First-principles data

crystal; case; theory; remark; Arrhenius desorption activation energy of the intact molecule at 250 °C [eV]; log10(k_des/s⁻¹) for molecular desorption at 150 °C; log10(k_des/s⁻¹) for molecular desorption at 250 °C; log10(k_des/s⁻¹) for molecular desorption at 350 °C
amorphous SiO2 with 4.1 OH per nm²; "HfCl4 adsorbed on a full inhibitor layer of HCOOH (bound by HCOOH + OH* → CHO2* + H2O; 4.1 per nm²), 1.45 nm² cell"; transition-state theory on rev-vdW-DF2//r2SCAN+rVV10; "not checked against measurements; one patch of a glass that a learned potential made; the slab has a lower form; with estimated vibrations"; 1.02; 5.9; 8.2; 9.7